{"compound": "Rb3AsS4", "space_group": "I-43m", "method": "AM05", "volume [Å³/atom]": 32.8}
{"compound": "Ta-Co-Cu compound TaCo4Cu", "space_group": "No. 216", "method": "r²SCAN", "density of states within about 0.2 eV of the Fermi level [states/eV per atom]": 1.059, "spin polarisation near the Fermi level [%]": -55.09, "largest spin moment on one atom [μB]": 1.484}